First-principles data

the aqueous cleavage of the Si-C bond of Si(OH)F2-CH2SiH3 (a cluster model of SiC or SiCO) by water, 3 further explicit waters, in pure water, associative path by ωB97M-V/SMD//B3LYP-D4 (remark: this method missed its lab check; in ωB97M-V/SMD it lies below a neighboring minimum, so is no barrier from that side) -> free energy of the Si–O bond-forming transition state TS1 relative to the isolated reactants at 25 °C 32.0 kJ/mol